When substitutional beryllium on the tantalum site (BeTa) in LiNbO3-type TaLiO3 is calculated with r2SCAN meta-GGA, the unpaired-spin count for q = +3 is 0.0, the unpaired-spin count for q = +2 is 1, the unpaired-spin count for q = +1 is 0.0, the unpaired-spin count for q = 0 is 1, the unpaired-spin count for q = -1 is 0.0 and the unpaired-spin count for q = -3 is 0.0.
When the reaction Si-H* + SiH2(NEt2)2 → Si-NEt2* + SiH3(NEt2) (ligand's swap with surface hydrogen) on Si(100)-2×1 fully terminated by H–Si–Si–H dimers (periodic cell with a 1.18 nm² cross section) is calculated with transition-state theory on HSE06-D3(BJ)//r²SCAN+rVV10 with a ωB97M-V cluster correction (remark: not checked against measurements; a higher saddle may lie on the way; a lower path may exist; crowded by its periodic images), the log10 of the first-order rate constant in s⁻¹ for barrier crossing from the adsorbed state at 100 °C is -4.7, the log10 of the first-order rate constant in s⁻¹ for barrier crossing from the adsorbed state at 200 °C is -1.2, the log10 of the first-order rate constant in s⁻¹ for barrier crossing from the adsorbed state at 300 °C is 1.1 and the log10 of the first-order rate constant in s⁻¹ for barrier crossing from the adsorbed state at 400 °C is 2.7.